zirconium tantalum aluminum carbide (ZrTaAlC) (P6₃mc, No. 186) was studied in HSE12s, where its mean density of states in a window of roughly ±0.4 eV centred on E_F equals 0.271 states/eV per atom, its shear modulus (VRH average) equals 126.9 GPa, its polycrystalline Young's modulus (Hill) equals 306.0 GPa, its elastic tensor component C11 equals 347.4 GPa, its elastic tensor component C12 equals 84.38 GPa and its elastic tensor component C13 equals 102.8 GPa.